Q: What does r2SCAN give for a Zn atom (bonded to 4 O at 1.91 to 2.07 Å) in amorphous InGaZnO4 of low density (5.24 g/cm³) (defect-free, quenched sample 6) (remark: such values missed their lab check; a learned potential made the glass)?
A: The quadrupole coupling C_Q of ⁶⁷Zn is 35.0 MHz and the field-gradient asymmetry η is 0.17.